Computed values

We ran RPBE on a 2D form of PtSe2 (platinum(IV) selenide) (in-plane ε_xx = ε_yy = +2%) and found that its EA is 4.4 eV.